| Formula | Symmetry | Method | Remark | Result |
|---|---|---|---|---|
| Fm-3m NaCl(100) on Pnma Sr2Sn(001) | - | r2SCAN+rVV10 with HSE06 band edges | - | valence band discontinuity ΔEv (positive if higher in NaCl) -5.60 eV; conduction band discontinuity ΔEc (positive if higher in NaCl) 0.563 eV |
| Gd3Si5 on a CdSe(0001) substrate | - | r2SCAN with HSE06 band edges | this method failed a lab check: a barrier's change between two contacts on one III–V crystal; this method failed a lab check: a barrier's change between two nitrides or other such compounds on Si or Ge; 4f levels left out | Schottky barrier Φn 0.641 eV; Schottky barrier Φp 0.774 eV |
| cubic LiBr(100)/tetragonal CuBSe2(101) junction | - | r2SCAN+rVV10 | - | work of separation (WoS) 0.293 J m-2; shortest film–substrate distance 2.55 Å; interface dipole -0.780 eV |
| Ca3MgHf2Zr2O12(101) slab | P42/n | DFT (r2SCAN) | - | surface energy γ 1.49 J m-2 |
| tetragonal GeO2(110)/tetragonal MgSiAs2(101) junction | - | r2SCAN+rVV10 | - | work of separation (WoS) 1.20 J m-2; shortest film–substrate distance 2.01 Å; interface dipole 1.02 eV |
| junction between Si0.09375Ge0.90625 and GaAs0.75Sb0.25 on a (110) In0.125Ga0.875As substrate | - | HSE06 + SOC | this method failed a lab check: barrier for electrons | conduction band discontinuity ΔEc (positive if higher in GaAs0.75Sb0.25) 0.125 eV |
| monoclinic HfO2(11-1)/tetragonal BaS3(100) junction | - | r2SCAN+rVV10 | - | work of separation (WoS) 0.720 J m-2; shortest film–substrate distance 2.62 Å; interface dipole -0.243 eV |
| F-43m ZnSe(110) on P-3m1 CaCd2Sb2(0001) | - | r2SCAN+rVV10 | - | work of separation (WoS) 0.497 J m-2; shortest film–substrate distance 2.71 Å; interface dipole 0.471 eV |